r²SCAN run on GeBi₂S₂Te₂ (#119) finished: density = 6.427 g/cm³, mean distance to the nearest neighbour = 2.889 Å, lattice constant a = 5.899 Å, lattice constant c = 12.03 Å, mean distance from the Bi site to its 6 nearest neighbours = 2.958 Å
PBE+D3(BJ) run on B4N3P (Pmm2), +3.6% uniaxial strain along [010] finished: density of states within about 0.2 eV of the Fermi level = 0.015 states/eV per atom
SevenNet-l3i5 (machine-learned potential) run on SnCSi₂S₈ (#156) finished: energy of formation = 0.15 eV per atom
SevenNet-l3i5 (machine-learned potential) run on SnGeO₄ (#65), at 5 GPa finished: volume = 10.9 Å³ per atom